Computed values

Compound & Space group & System & Method & Remark & Magnetic moment [Bohr magnetons per atom] & expt. \\
\hline
BiVBr$_{6}$ & - & free-standing 2D crystal, uniaxially strained by +3% along a shortest lattice vector, transverse dimensions unchanged & hybrid DFT (HSE06) & - & 0.25 & - \\
CoPtCu & #156 & biaxially strained by +0.8% in the (0001) plane & LAK & - & 0.76 & - \\
FeCo$_{3}$PtNi$_{3}$ & #25 & - & DFT (PBEsol) & - & 1.25 & - \\
NiPS$_{3}$ & #12 & - & r2SCAN+rVV10 & - & 0.00 & - \\
PrN & #225 & +1% (001) biaxial strain, out-of-plane dimension fixed & DFT (r2SCAN) & - & 0.99 & - \\
Rb$_{4}$CoAuC$_{4}$ & #164 & - & DFT (PBEsol) & - & 0.03 & - \\
Co6AsP & C2 & - & DFT (PBEsol) & - & 0.71 & - \\
Mn$_{2}$CrAs$_{2}$O$_{9}$ & #45 & - & DFT (r2SCAN) & - & 0.00 & - \\
Fe3Al & Fm-3m & - & WC & - & 1.40 & saturation moment per atom 1.3 μB \\
FeZnAsCl & #8 & - & DFT (PBE) & - & 0.00 & - \\
Zn$_{2}$BiVO$_{6}$ & #2 & - & DFT (r2SCAN) & - & 0.00 & - \\
SrEu3O4 & Pm-3m & - & LDA+U & - & 2.62 & - \\
RbV$_{3}$O$_{8}$ & #11 & - & DFT (r2SCAN) & - & 0.00 & - \\
TiTaCo$_{8}$Cu$_{2}$ & #160 & -3% uniaxial strain parallel to [0001] & DFT (PBEsol) & doubtful & 0.49 & - \\
MnGa$_{4}$ & #229 & biaxially strained by +3.6% in the (001) plane & DFT (PBE) & - & 0.00 & - \\
Mn2AlAs3 & P-6m2 & on the lattice of Sc2AlAs3 & DFT (PBE) & - & 1.23 & - \\
K$_{14}$Co$_{2}$O$_{9}$ & #147 & - & DFT (r2SCAN) & - & 0.24 & - \\
Mn$_{3}$FePt$_{12}$ & #123 & - & DFT (PBEsol) & - & 1.06 & - \\
Fe$_{7}$Pt$_{4}$Ni$_{3}$ & #6 & - & TPSS & - & 1.62 & - \\
LiSr$_{3}$IrO$_{6}$ & #167 & biaxially strained by -0.5% in the (0001) plane & DFT (PBEsol) & - & 0.18 & - \\
Sr$_{3}$V$_{4}$In & #140 & - & DFT (PBE) & - & 0.00 & - \\
CoNiF$_{4}$ & #140 & - & DFT (r2SCAN) & - & 0.00 & - \\
Ca$_{2}$GaVO$_{6}$ & #225 & - & PBE+U & - & 0.00 & - \\
MoMn & Cmmm & - & DFT (PBEsol) & - & 0.65 & - \\
CaZrMn$_{2}$Co$_{2}$ & #44 & biaxially strained by +1% in the (001) plane & DFT (PBEsol) & - & 0.84 & - \\
KLi2FeO3 & Cmcm & - & DFT (r2SCAN) & - & 0.00 & - \\
Fe$_{2}$Co$_{2}$PdNi$_{3}$ & #25 & biaxially strained by +1% in the (001) plane & DFT (PBEsol) & - & 1.39 & - \\
CuMnSb & #119 & -4.5% uniaxial strain parallel to [100] & DFT (PBE) & - & 0.00 & - \\
Ni & Fm-3m & - & DFT (PBE) & - & 0.63 & saturation moment per atom 0.6 μB (bulk) \\
CaTi$_{2}$CrO$_{7}$ & #11 & - & PBE+U & - & 0.18 & - \\
Co$_{3}$Cu$_{3}$Sn$_{2}$ & #25 & - & DFT (PBE) & - & 0.37 & - \\
Co2FeAl & Cmcm & - & DFT-LDA & - & 1.24 & Co2FeAl (L2_1, Fm-3m): saturation moment per atom 1.32 μB (4 K) \\